DFT results

Experimentally, Na2MoO4 (Fd-3m) has a = 9.12 Å (spinel). We ran DFT-PBEsol on Na₂MoO₄ (Fd3̄m) and found that its lattice constant a is 9.095 Å.
We ran AM05 on Ba2V4Te3O18 (C2/c) and found that its lattice constant a is 20.125 Å, its lattice constant b is 5.685 Å, its lattice constant c is 14.793 Å and its cell angle β is 99.38 degrees.